DFT results

* Ca3TeSeS (P3m1): r2SCAN+rVV10 formation energy -2.21 eV per atom
* Si36B2C33O (P31m): r²SCAN formation energy -0.29 eV per atom
* YPaO4 (R-3m): r²SCAN formation energy -4.02 eV per atom
* NaLaSi4 (P-3m1): r²SCAN formation energy -0.31 eV per atom